{"formula": "amorphous SiO2 terminated with 2.1 OSiMe3 and 2.1 OH per nm²", "case": "C atom (in C5H9N2, which has no bond to the surface; bonded to H, C and N; one of 2 alike) of reacted 1,3-dimethylimidazol-2-ylidene (turned into C5H9N2 (with H from the slab, with no bond to the surface)), adsorbate coverage of 0.69 per nm²", "xc": "r²SCAN ΔSCF on r²SCAN+rVV10 geometries", "remark": "its lab check passed, but had no case like this; one small patch, and a learned potential made the glass; the surface is metastable, as it has a lower form; other products may be lower", "C 1s binding energy (referenced to the vacuum level of the adsorbate-free surface, calibrated to one measured line) [eV]": 291.79}
{"formula": "hydroxylated monoclinic HfO2(-111) surface (2.3 terminal OH/nm², 2.3 bridging OH/nm²)", "case": "C atom (bonded to H and C, and to Hf of the surface) of intact adsorbed C2H2, adsorbate coverage of 0.76 per nm²", "xc": "HSE06 ΔSCF on r²SCAN+rVV10 geometries", "remark": "its lab check passed, but had no case like this; a bond of the surface opens", "C 1s binding energy (referenced to the vacuum level of the adsorbate-free surface, calibrated to one measured line) [eV]": 287.75}
{"formula": "bare Ru(0001)", "case": "C atom (bonded to 3 H and C; one of 3 alike) of intact adsorbed tBuOH, coverage 0.99 per nm²", "xc": "r²SCAN ΔSCF on r²SCAN+rVV10 geometries", "remark": "its lab check passed, but had no case like this", "C 1s BE (vs. EF, one-point calibration to experiment) [eV]": 284.61}
{"formula": "clean β-Si3N4(0001) surface", "case": "C atom (in C6H14NSi; bonded to H, N and 2 C; one of 2 alike) of reacted SiH3(NiPr2) (split into C6H14NSi (on N and Si), H (on Si) and 2 × H (on N)), adsorbate coverage of 0.67 per nm²", "xc": "r²SCAN ΔSCF on r²SCAN+rVV10 geometries", "remark": "its lab check passed, but had no case like this; the surface is metastable, as it has a lower form; other products may be lower", "C 1s binding energy (referenced to the vacuum level of the adsorbate-free surface, calibrated to one measured line) [eV]": 291.07}